First-principles data

Formula & Symmetry & System & Method & Result \\
\hline
Cd$_{3}$Sb$_{2}$ & P-3m1 & - & DFT-r2SCAN & density of states within about 0.2 eV of the Fermi level 0.280 states/eV per atom; Drude plasma energy (mean over directions) 3.740 eV; Drude plasma energy (in the basal plane) 3.994 eV; Drude plasma energy (along c) 3.171 eV; resistivity times mean free path, ρλ (mean over directions) 27.84 10⁻¹⁶ Ω m²; resistivity times mean free path, ρλ (in the basal plane) 24.56 10⁻¹⁶ Ω m² \\
3R-NbSe$_{2}$ & - & under biaxial strain of +1% in the (0001) plane & HSE06+D3(BJ) & density of states within about 0.2 eV of the Fermi level 0.700 states/eV per atom; mean Fermi velocity 3.281 10⁵ m/s; energy relative to the unstrained cell 2.928 meV/atom; mean in-plane stress, positive in tension 2.189 GPa \\
PdSb$_{2}$Sn & Cmmm & - & DFT-PBEsol & density of states within about 0.2 eV of the Fermi level 0.544 states/eV per atom; mean Fermi velocity 7.851 10⁵ m/s; shear modulus (Hill average) 19.59 GPa; Young's modulus (Hill average) 53.92 GPa; Poisson's ratio (Hill average) 0.376; longitudinal speed of sound in a polycrystal 3.497 km/s \\
AgCa$_{3}$ & P-6m2 & - & BEEF-vdW & density of states within about 0.2 eV of the Fermi level 0.913 states/eV per atom; shear modulus (Hill average) 8.16 GPa; Young's modulus (Hill average) 21.49 GPa; elastic constant C11 25.57 GPa; elastic constant C12 16.39 GPa; elastic constant C13 12.83 GPa \\
La$_{3}$Sb$_{4}$Y & Cmmm & - & WC & density of states within about 0.2 eV of the Fermi level 0.137 states/eV per atom \\
InPtZn$_{2}$ & I-4m2 & in the unit cell of PtAu$_{2}$In & r2SCAN+SOC & density of states within about 0.2 eV of the Fermi level 0.272 states/eV per atom; mean Fermi velocity 8.518 10⁵ m/s \\
HfIr$_{4}$TaZn$_{2}$ & P4/mmm & - & DFT-PBEsol & density of states within about 0.2 eV of the Fermi level 0.285 states/eV per atom; shear modulus (Hill average) 95.28 GPa; Young's modulus (Hill average) 253.7 GPa; elastic constant C11 342.1 GPa; elastic constant C12 178.3 GPa; elastic constant C13 224.5 GPa \\
HfTa3CN3 & Amm2 & - & r2SCAN+SOC & density of states within about 0.2 eV of the Fermi level 0.283 states/eV per atom \\